Calculated properties

cubic SrRuO3 by PW91 => magnetic moment 0.27 μB per atom; vs measured: SrRuO3 (perovskite): saturation moment per atom 0.32 μB (approximate, ground state)
monoclinic KLaCrO3 (C2), +2.4% biaxial strain in the (001) plane by PBE+U => magnetic moment 0.00 μB per atom
trigonal VHfSSe3 (P3m1), spins alternating (10-10) planes by r2SCAN => magnetic moment 0.00 μB per atom
cubic PdCo3 (Fm-3m) by PBEsol => magnetic moment 1.43 μB per atom
TiV2NbO8 (C2/m) by vdW-DF-C09 => magnetic moment 0.25 μB per atom
monoclinic Ca4LaCo5 (P21/m) by PBE => magnetic moment 0.41 μB per atom
tetragonal Co2PtNi (P4/mmm) by r2SCAN => magnetic moment 1.30 μB per atom
rutile VO2 (P42/mnm), +2% uniaxial strain along [100], other dimensions held by PBEsol => magnetic moment 0.33 μB per atom
orthorhombic NaZnVO4 (Cmcm) by PBE+U => magnetic moment 0.00 μB per atom
tetragonal PbVO2S (P4/mmm) by r2SCAN => magnetic moment 0.21 μB per atom
trigonal Hf3V2Se8Te2 (P3m1), -0.75% uniaxial strain along [1-100] by LDA => magnetic moment 0.15 μB per atom
hexagonal Co2AgTi (P-6m2) by WC => magnetic moment 0.25 μB per atom
orthorhombic MnCu3 (Cmmm) by PBEsol (remark: not the ground state) => magnetic moment 0.89 μB per atom
B2 FeRh (Pm-3m), -1.5% biaxial strain in the (001) plane by PBE => magnetic moment 2.10 μB per atom; vs measured: unstrained FeRh (CsCl-type, Pm-3m): saturation moment per atom 1.85 μB (polycrystal, 52.0 at.% Rh; high-temperature ferromagnetic phase, extrapolated to 0 K, magnetization)
tetragonal K2Fe4Zn2O7 (P42/mnm) by r2SCAN => magnetic moment 0.00 μB per atom
hexagonal YRu3SnSi (P-6m2), +1.2% biaxial strain in the (0001) plane by PBE => magnetic moment 0.09 μB per atom
orthorhombic Mg3B2MnO8 (Pmc21) by PBE+U => magnetic moment 0.21 μB per atom
monoclinic PtReTe4 (P2/m) by r2SCAN => magnetic moment 0.22 μB per atom
vuorelainenite (MnV2O4) by PBEsol => magnetic moment 0.15 μB per atom; vs measured: saturation moment per atom 0.3 μB (spinel)
orthorhombic HgNi2P2O8 (Fddd) by PBE+U => magnetic moment 0.00 μB per atom
tetragonal WTiO4 (P-4m2) by PBE => magnetic moment 0.07 μB per atom
RuCoNi2 (F-43m) by optB88-vdW => magnetic moment 0.93 μB per atom
FeCo2NiB4 (Pm) by LDA => magnetic moment 0.00 μB per atom
rhombohedral Bi2RuAlO6 (R-3) by TPSS => magnetic moment 0.10 μB per atom
LaFeO3 (Pm-3m), on the lattice of SrFeO3 by PBEsol => magnetic moment 0.53 μB per atom; vs measured: unstrained LaFeO3 (orthorhombic perovskite, Pnma): saturation moment per atom 0.0088 μB (single crystal, in a saturating field, weak ferromagnetic moment of canted antiferromagnet, bulk)
VPtTe4 (P2/m), at 4 GPa by rev-vdW-DF2 => magnetic moment 0.26 μB per atom
SbFeO3 (R3m), +3% uniaxial strain along [1-100] by LAK => magnetic moment 1.00 μB per atom
orthorhombic Li4V3Zn3O12 (F222) by PBE+U => magnetic moment 0.04 μB per atom
tetragonal Na2FeCdAs2 (P-4m2), spins alternating (110) planes by PBEsol => magnetic moment 0.00 μB per atom
SrCaRu2O6 (I-42m), at 8 GPa by LDA => magnetic moment 0.18 μB per atom
tetragonal Lu2CoGa8 (P4/mmm) by PBE => magnetic moment 0.00 μB per atom
MnFeTi4O8 (F-43m), -2% biaxial strain in the (001) plane by PBE => magnetic moment 0.44 μB per atom